r²SCAN+rVV10 run on monoclinic IrSbS4 in C2/m finished: bulk modulus = 44 GPa
DFT-r2SCAN run on orthorhombic Ni5Co3 in Pmm2 finished: bulk modulus = 223 GPa
DFT-r2SCAN run on orthorhombic Al2Mg5Sr in Immm finished: bulk modulus = 39 GPa
DFT-r2SCAN run on ScMnCu4Ga2 in P4/mmm finished: bulk modulus = 121 GPa
DFT-r2SCAN run on monoclinic Y4CO3 in P2/c finished: bulk modulus = 149 GPa
DFT-r2SCAN run on cubic CuPtSc2 in Fm-3m finished: bulk modulus = 124 GPa
DFT-r2SCAN run on monoclinic Ga2CoSc2 in C2/m finished: bulk modulus = 92 GPa
DFT-r2SCAN run on tetragonal GaCo4Sr2Si3 in P4mm finished: bulk modulus = 79 GPa